Within HSEsol+SOC, Nb1 O8 Ta1 Y2 (P2) is found to have a longitudinal wave speed c_L in a polycrystal of 6.402 km/s, a polycrystalline shear wave velocity of 3.451 km/s and a Debye characteristic temperature from elastic data of 502.6 K.